Simulation summary

* the aqueous oxidation of the Si-Si bond of Si(SiH3)2(OH)-SiH3 (a cluster model of silicon) by HO2⁻, 1 further explicit water, etchant at 1 mol/L, multistep oxidation: ωB97M-V/SMD//B3LYP-D4 (remark: this method missed its lab check; with so few waters the separated reactants lie too high, so the etchant seems too reactive) electronic energy of the reactant complex relative to the separated reactants -70.6 kJ/mol, electronic energy of the first transition state relative to the separated reactants (Si-O forms) -44.7 kJ/mol, electronic energy of the intermediate relative to the separated reactants (adduct) -67.3 kJ/mol, electronic energy of the product complex relative to the separated reactants -592.6 kJ/mol
* aqueous cleavage of the Si-O bond of Si(OH)3-OH by OH⁻, associative pathway, 3 additional explicit waters, etchant concentration 1 mol/L: ωB97M-V/SMD//B3LYP-D4 (remark: this method missed its lab check) electronic energy of the reactant complex relative to the separated reactants -87.2 kJ/mol, electronic energy of the first transition state relative to the separated reactants (Si-O forms) -36.8 kJ/mol, electronic energy of the intermediate relative to the separated reactants (adduct) -73.1 kJ/mol, electronic energy of the second transition state relative to the separated reactants (Si-O breaks) -39.7 kJ/mol, electronic energy of the product complex relative to the separated reactants -82.4 kJ/mol
* Si–O bond cleavage in Si(OSiH3)(OH)2-OSiH3 (a cluster model of SiO2) by aqueous F⁻ in the presence of NH4⁺, microsolvated by 3 additional H2O, c(preassociated etchant) = 1 mol/L, associative path: ωB97M-V/SMD//B3LYP-D4 (remark: this method missed its lab check) electronic energy of the reactant complex relative to the separated reactants -55.3 kJ/mol, electronic energy of the first transition state relative to the separated reactants (Si-F forms) -40.9 kJ/mol, electronic energy of the intermediate relative to the separated reactants (adduct) -56.3 kJ/mol, electronic energy of the second transition state relative to the separated reactants (Si-O breaks) -15.1 kJ/mol, electronic energy of the product complex relative to the separated reactants -34.1 kJ/mol
* breaking of the silicon-silicon bond in Si(OH)3-SiH3 (a molecular model of silicon) by the F⁻ ion in water, associative pathway, 2 additional explicit waters, etchant concentration 1 mol/L: ωB97M-V/SMD//B3LYP-D4 (remark: this method missed its lab check) electronic energy of the reactant complex relative to the separated reactants -65.9 kJ/mol, electronic energy of the first transition state relative to the separated reactants (Si-F forms) -39.9 kJ/mol, electronic energy of the first intermediate relative to the separated reactants (adduct) -58.4 kJ/mol, electronic energy of the second transition state relative to the separated reactants (Si-Si breaks) -27.5 kJ/mol, electronic energy of the second intermediate relative to the separated reactants (with the bond broken and a new group on the center) -51.3 kJ/mol, electronic energy of the third transition state relative to the separated reactants (H transfer) -39.8 kJ/mol